{"compound": "CsYCdBr6", "space_group": "P312", "method": "r2SCAN+SOC", "electron effective mass [m_e]": 0.72}